DFT results

| Formula | Symmetry | System | Method | Adsorption energy of whole O2 in RPBE [eV] |
|---|---|---|---|---|
| Ca2Pt7InAs3 | I-4m2, #119 | (1 1 6) slab | RPBE | -1.04 |